DFT results

Q: What does rev-vdW-DF2 give for Ta3WSe2S6 (Imm2)?
A: The mass per unit volume is 7.65 g/cm3, the energy above the convex hull of competing phases is 21 meV atom⁻¹ and the density of states at the Fermi energy is 0.60 per eV per atom.

Task: estimate the r2SCAN+DMFT at 600 K, paramagnetic, with an assumed rate for phonons result for Ruddlesden-Popper Ba2RuO4.
Answer: DMFT-calculated specific electrical resistance at 600 K 292 uOhm cm

Task: estimate the r2SCAN+rVV10 result for a (001) slab of orthorhombic Ru2Si (Pnma).
Answer: E_surf 2.83 J m⁻²

Task: estimate the r2SCAN+rVV10 result for orthorhombic RhGeTe (Pbca).
Answer: shear modulus 80 GPa and elastic modulus 198 GPa

Task: estimate the r²SCAN result for a (015) slab of orthorhombic NbV2B4 (Immm).
Answer: E_surf 3.13 J m⁻²

Task: estimate the r²SCAN result for orthorhombic CdAu2GeS4 (Pna21).
Answer: mass per unit volume 6.03 g/cm3, energy above the convex hull of competing phases 46 meV atom⁻¹ and cohesive energy 3.30 eV atom⁻¹

Task: estimate the r²SCAN result for triclinic Bi3Mo2AsO12 (P1).
Answer: heat of formation -1.71 eV atom⁻¹

Task: estimate the r²SCAN result for Ca6SnO8 (Fm-3m).
Answer: mass per unit volume 3.75 g/cm3, energy above the convex hull of competing phases 14 meV atom⁻¹ and cohesive energy 5.54 eV atom⁻¹

Q: What does r²SCAN give for cubic NaCd (Fd-3m)?
A: The mean atomic volume is 23.9 Å³/atom.

Q: What does r²SCAN give for orthorhombic divanadium nitride (Pnnm)?
A: The mass per unit volume is 6.22 g/cm3, the cohesive energy is 5.79 eV atom⁻¹ and the density of states at the Fermi energy is 0.596 per eV per atom.
In the lab, V2N (P-31m) shows a density of 5.99 g/cm³.

Q: What does r²SCAN give for Ca3Al2N4 (C2/c)?
A: The mass per unit volume is 3.21 g/cm3, the energy above the convex hull of competing phases is -10 meV atom⁻¹ and the cohesive energy is 4.96 eV atom⁻¹.
Measurements on Ca3Al2N4 (monoclinic, first polymorph) find a density of 3.097 g/cm³ (single crystal, calculated from X-ray cell).

Task: estimate the r²SCAN result for trigonal barium zincate (P3121) (remark: without LO-TO splitting).
Answer: ω_max(Γ) 624 cm-1

Q: What does r²SCAN give for rhombohedral AgAlSiO4 (R3c)?
A: The mean atomic volume is 18.1 Å³/atom.

Q: What does r2SCAN+D4 give for orthorhombic Hg3Br2 (Fdd2)?
A: The heat of formation is -0.35 eV atom⁻¹.

Task: estimate the r²SCAN result for monoclinic Co3Pt7 (C2/m).
Answer: TD-DFT optical penetration depth δp at λ = 30.4 nm 10.2 nm, TD-DFT optical penetration depth δp at λ = 58.4 nm 4.5 nm, 30.4 nm reflectivity calculated with time-dependent DFT 2.64 % and 58.4 nm reflectivity calculated with time-dependent DFT 20.5 %

Q: What does isotropic Eliashberg theory in r2SCAN give for YCuIn2 (I4/mmm)?
A: The Tc (isotropic Migdal–Eliashberg) is 0.0 K.

Q: What does HSE06+D3 give for orthorhombic Lu2TeS2 (Immm)?
A: The mean atomic volume is 27.1 Å³/atom.

Q: What does r2SCAN+rVV10, from the elastic constants give for orthorhombic BaMgTe2 (Pnma)?
A: The longitudinal elastic wave velocity of the polycrystalline aggregate is 3.44 km/s, the shear-wave speed in the polycrystal is 1.94 km/s and the Debye characteristic temperature from elastic data is 196 K.

Task: estimate the Boltzmann equation in r2SCAN+rVV10 result for monoclinic Mg3Te2Se (Cc).
Answer: r2SCAN BTE coherent share of κ_lat at 300 K 1.20 %, ratio of maximum to minimum directional lattice thermal conductivity at 300 K from the Boltzmann transport equation with the r2SCAN functional 1.15, smallest principal value of the lattice thermal conductivity tensor at 300 K from the Boltzmann transport equation with r²SCAN 7.85 W/mK, mean relative spectral width of the phonon modes at 300 K from Boltzmann transport theory at the r²SCAN level 0.77 % and average lattice thermal conductivity at 300 K (r2SCAN+rVV10) 8.56 W/mK

Q: What does r2SCAN+rVV10 give for monoclinic MgP2 (C2/m)?
A: The heat of formation is -0.23 eV atom⁻¹.

Task: estimate the r²SCAN result for cubic Zr4TcZn3 (Im-3m).
Answer: bulk modulus B0 130 GPa

Q: What does an independent-particle absorption spectrum (r2SCAN, shifted to HSE06's gap) give for CdGa4Sb4Se (R3m)?
A: The calculated absorption onset relative to the band gap is 0.23 eV, the double refraction for 589 nm light is 0.256 and the refractive index at 589 nm is 4.28.

Task: estimate the HSE06, on the structure from r2SCAN+U result for monoclinic CaLa2CoO6 (P21/c).
Answer: high-frequency dielectric constant (HSE06) 5.04

Q: What does r2SCAN+rVV10 give for hexagonal CaRh6Sn4 (P-6m2)?
A: The magnetization M is 0.00 Bohr magnetons per atom.